{"compound": "ordered AlI0.5Br0.5", "space_group": "C2/m, monoclinic", "method": "rVV10", "B_0 [GPa]": 17}
{"compound": "Mg3CdZr4Zn4", "space_group": "I4mm", "method": "SevenNet-l3i5 (machine-learned potential)", "remark": "doubtful: it relaxed to a cell whose proportions differ from the given one's by over 8%", "B_0 [GPa]": 63}